DFT results

| Formula | System | Functional | Remark | Result |
|---|---|---|---|---|
| gas-phase reaction Ru(tmm)(CO)3 → Ru(tmm)(CO)2 + CO | tmm: trimethylenemethane | optB88-vdW//PBE0-D3(BJ) | the same calculation in ωB97M-V missed its lab check | reaction enthalpy Δ_rH at T = 298 K 191.1 kJ/mol |
| gas-phase reaction Al(CH2CHCH2)(N(CH3)2)2 → AlH(CH2CHCH2)(N(CH3)2) + CH3NCH2 | - | r2SCAN-D4//PBE0-D3(BJ) | not checked against measurements | reaction enthalpy Δ_rH at T = 298 K 168.0 kJ/mol |
| gas-phase reaction Al(N(CH3)2)2Cl → Al(N(CH3)2)(CH3N)Cl + CH3 | - | ωB97M(2)//PBE0-D3(BJ) | not checked against measurements | reaction enthalpy Δ_rH at T = 298 K 372.0 kJ/mol |
| gas-phase reaction Al(OMe)3 → AlH(OMe)2 + HCHO | - | ωB97M(2)//PBE0-D3(BJ) | not checked against measurements | reaction enthalpy ΔH_r at T = 298 K 204.5 kJ/mol |
| the gas-phase ligand exchange In(CH3)3 + SiH2Cl2 → InH(CH3)2 + SiHCl2CH3 | - | CCSD(T)//ωB97X-D3(BJ) | not checked against measurements | enthalpy change of the reaction at 298 K -32.6 kJ/mol |
| gas-phase reaction HfCpCl3 + Si(OH)2(OSiH3)2 → Hf(OSi(OH)(OSiH3)2)Cl3 + CpH | second reactant: a molecular model of a geminal silanol; surface modeled: silica | PW6B95-D3(BJ)//ωB97X-D3(BJ) | not checked against measurements; the new group bends back onto the metal, which a surface may not allow | enthalpy change of the reaction at 298 K 6.0 kJ/mol |
| gas-phase reaction PH2(NHtBu) → PH2(NH2) + Me2C=CH2 | - | CCSD(T)//PBE0-D3(BJ) | not checked against measurements | reaction enthalpy ΔH_r at T = 298 K 71.5 kJ/mol |
| gas-phase protolysis MoH2Cp2 + CH3OH → MoH(CH3O)Cp2 + H2 | - | PW6B95-D3(BJ)//ωB97X-D3(BJ) | the same calculation in ωB97M-V missed its lab check on transition metals' reaction enthalpies | enthalpy change of the reaction at 298 K 23.9 kJ/mol |
| the gas-phase reaction BHBr2 → BBr2 + H | - | rev-vdW-DF2//PBE0-D3(BJ) | not checked against measurements | reaction enthalpy Δ_rH at T = 298 K 422.9 kJ/mol |
| the gas-phase reaction TeMe2 + H2O → TeMe(OH) + CH4 | - | ωB97M-V//PBE0-D3(BJ) | not checked against measurements | reaction enthalpy ΔH_r at T = 298 K 12.8 kJ/mol; reaction free energy at 298 K and 1 bar 13 kJ/mol; reaction free energy at 500 K and 1 bar 13 kJ/mol; reaction free energy at 700 K and 1 bar 14 kJ/mol |
| gas-phase reaction NbO(NMe2)3 → Nb(O)H(NMe2)2 + MeN=CH2 | - | PBE0-D3(BJ) | not checked against measurements | reaction enthalpy ΔH_r at T = 298 K 194.9 kJ/mol; ΔS(298 K, 1 bar) for the reaction 176 J/(mol K) |
| abstraction reaction Zn(C2H5)2 + OH → Zn(C2H4)(C2H5) + H2O in the gas phase | - | PBE0-D3(BJ)//ωB97X-D3(BJ) | - | enthalpy change of the reaction at 298 K -103.2 kJ/mol |
| gas-phase formation of PtHF5 and SiH3SiH2F from PtF6 and Si2H6 via ligand exchange | - | CCSD(T)//ωB97X-D3(BJ) | not checked against measurements; a large T1 diagnostic; a species has a lower, rearranged form; strong spin-orbit coupling is left out | enthalpy change of the reaction at 298 K -206.8 kJ/mol |
| the gas-phase reaction BH2Br → BBr + H2 | - | CCSD(T)//PBE0-D3(BJ) | not checked against measurements | reaction enthalpy Δ_rH at T = 298 K 262.3 kJ/mol |
| gas-phase reaction SiH3N(C(CH3)(NCH(CH3)2))(CH(CH3)2) → HiPr-amd + SiH2 | HiPr-amd: N,N'-diisopropylacetamidine | CCSD(T)//PBE0-D3(BJ) | not checked against measurements | reaction enthalpy Δ_rH at T = 298 K 267.2 kJ/mol |
| gas-phase reaction SiH3OC(CF3)(CHC(CF3)(O)) → SiH2OC(CF3)(CHC(CF3)(O)) + H | - | optB88-vdW//PBE0-D3(BJ) | - | reaction enthalpy Δ_rH at T = 298 K 173.2 kJ/mol |
| NbBr5 + HCl → NbBr4Cl + HBr (gas-phase protonolysis) | - | r2SCAN-D4//ωB97X-D3(BJ) | the same calculation in ωB97M-V missed its lab check on transition metals' reaction enthalpies | enthalpy change of the reaction at 298 K -1.5 kJ/mol |
| gas-phase reaction Sr(hfac)2 + H2O → Sr(OH)(hfac) + Hhfac | hfac: hexafluoroacetylacetonato | r2SCAN-D4//PBE0-D3(BJ) | not checked against measurements | reaction enthalpy ΔH_r at T = 298 K 147.9 kJ/mol |
| gas-phase abstraction pathway from SiHCl3 + O to SiCl3 + OH | - | PW6B95-D3(BJ)//ωB97X-D3(BJ) | - | enthalpy change of the reaction at 298 K -50.0 kJ/mol |
| gas-phase reaction MoOCl4 + cyclo[OSiH2OSiH2OSiH2OSiH2] → MoO(OSiH2OSiH2OSiH2OSiH2Cl)Cl3 | second reactant: a molecular model of a siloxane ring of four Si; surface modeled: silica | ωB97M-V//ωB97X-D3(BJ) | not checked against measurements; the new group bends back onto the metal, which a surface may not allow | enthalpy change of the reaction at 298 K -42.4 kJ/mol; ΔG of reaction at 100 °C and 1 bar 28.7 kJ/mol; ΔG of reaction at 200 °C and 1 bar 47.6 kJ/mol; ΔG of reaction at 300 °C and 1 bar 66.2 kJ/mol; ΔG of reaction at 400 °C and 1 bar 84.6 kJ/mol |
| the gas-phase reaction Al(N(CH3)2)2(hfac) → Al(N(CH3)2)2 + hfac | hfac: hexafluoroacetylacetonate | ωB97M-V//PBE0-D3(BJ) | not checked against measurements | reaction enthalpy Δ_rH at T = 298 K 578.8 kJ/mol |
| the gas-phase ligand exchange NbF5 + Si2H6 → NbHF4 + SiH3SiH2F | - | PBE0-D3(BJ)//ωB97X-D3(BJ) | not checked against measurements | enthalpy change of the reaction at 298 K 47.6 kJ/mol |
| gas-phase reaction Al(N(CH3)2)I2 → Al(N(CH3)2)I + I | - | RPBE//PBE0-D3(BJ) | not checked against measurements | reaction enthalpy Δ_rH at T = 298 K 295.1 kJ/mol |
| gas-phase reaction Rh(CH2CHCHCH2)Cp → Rh(CH2CHCHCH2) + Cp | - | CCSD(T)//PBE0-D3(BJ) | not checked against measurements | reaction enthalpy Δ_rH at T = 298 K 461.6 kJ/mol |
| gas-phase protolysis MoH2Cp2 + N2H4 → MoH(NH2NH)Cp2 + H2 | - | PBE0-D3(BJ)//ωB97X-D3(BJ) | the same calculation in ωB97M-V missed its lab check on transition metals' reaction enthalpies | enthalpy change of the reaction at 298 K 52.4 kJ/mol |
| gas-phase reaction SbH2(OtBu) → SbH + tBuOH | - | ωB97M-V//PBE0-D3(BJ) | not checked against measurements | reaction enthalpy ΔH_r at T = 298 K 86.9 kJ/mol; reaction free energy at 298 K and 1 bar 44 kJ/mol; reaction free energy at 500 K and 1 bar 14 kJ/mol; reaction free energy at 700 K and 1 bar -16 kJ/mol |
| gas-phase formation of ZnH(C2H5) and AlH2(C2H5) from Zn(C2H5)2 and AlH3 via ligand exchange | - | PW6B95-D3(BJ)//ωB97X-D3(BJ) | not checked against measurements | enthalpy change of the reaction at 298 K -19.1 kJ/mol |
| gas-phase reaction SbMe3 + H2O → SbMe2(OH) + CH4 | - | PBE0-D3(BJ) | not checked against measurements | reaction enthalpy ΔH_r at T = 298 K -38.6 kJ/mol; ΔS(298 K, 1 bar) for the reaction 1 J/(mol K) |
| gas-phase reaction Ir(C5Me5)(cod) + H2 → IrH(cod) + C5Me5H | cod: 1,5-cyclooctadiene | ωB97M(2)//PBE0-D3(BJ) | not checked against measurements | reaction enthalpy ΔH_r at T = 298 K 287.8 kJ/mol |
| gas-phase reaction TaCl4(NHiPr) → TaHCl4 + HN=CMe2 | - | r2SCAN-D4//PBE0-D3(BJ) | not checked against measurements | reaction enthalpy ΔH_r at T = 298 K 194.4 kJ/mol |
| gas-phase reaction MoBr4 + NH3 → MoBr3(NH2) + HBr | - | ωB97M(2)//PBE0-D3(BJ) | not checked against measurements | reaction enthalpy ΔH_r at T = 298 K 58.9 kJ/mol |
| reaction TaF5(g) + SiH4(g) → Ta(SiH3)F4(g) + HF(g) | - | PW6B95-D3(BJ)//ωB97X-D3(BJ) | not checked against measurements | enthalpy change of the reaction at 298 K 168.9 kJ/mol |